With r2SCAN+U, we obtain for CaNiTi$_2$O$_6$ [C2/c, No. 15] a magnetic moment per atom of 0.20 μB/atom.